At the PBEsol on rescaled r²SCAN geometries level, a freestanding 1.18 nm thick membrane with (111) surface orientation, made of Al3Sc (Pm-3m) (5 atomic layers, with 3.5 N atoms/nm² adsorbed in an ordered layer on the top face, 300 K, current along [10-1]) (remark: not checked against measurements) shows a width-normalized ballistic conductance of 4.60 G₀/nm, a specific ballistic conductance Gb/A of 0.303 ×10¹⁵ S/m², a ballistic conductance per unit area relative to bulk of 0.526, a fraction of bulk conductivity at the same constant scattering time of 0.254 and a fraction of the adsorbate-free film's ballistic conductance along the same lattice direction of 0.868. At the DFT (PBEsol) level, a SrTiO3/SrHfO3 superlattice (perovskite structure, (111) orientation) (1 and 3 cation planes in turn, stress-free) (remark: not checked against measurements) shows an energy of formation from the perovskites, 0.25 SrTiO3 + 0.75 SrHfO3 of 53.8 meV per formula unit. According to rev-vdW-DF2//r²SCAN+rVV10, an inhibitor layer of butylsilane (bound by SiH3(nBu) + H* → SiC4H11* + H2) on amorphous Al2O3 with 7.2 OH/nm² (1.11 nm² cell) (remark: r2SCAN+rVV10 missed its lab check on layers' densities and losses; one patch of a glass that a learned potential made; sensitive to the site; the slab has a lower form) has a differential reaction energy per molecule between coverages of 0 and 0.9 nm⁻² of -1.42 eV, a differential reaction energy per molecule between coverages of 0.9 and 1.8 nm⁻² of -1.49 eV, a differential reaction energy per molecule between coverages of 1.8 and 2.7 nm⁻² of -1.12 eV and a differential reaction energy per molecule between coverages of 2.7 and 3.6 nm⁻² of -1.11 eV. According to harmonic transition-state theory on r²SCAN+rVV10//rev-vdW-DF2, the reaction OH* → H* + O* on Al-terminated θ-CuAl2(001) (remark: the same calculation in rev-vdW-DF2 missed its lab check on barriers) has a decadic logarithm of the forward rate coefficient in s⁻¹ at 200 °C of 5.1, a decadic logarithm of the forward rate coefficient in s⁻¹ at 300 °C of 6.4, a decadic logarithm of the forward rate coefficient in s⁻¹ at 400 °C of 7.4 and a log10 kb (s⁻¹ per site, unit coverages) at 300 °C of 0.7.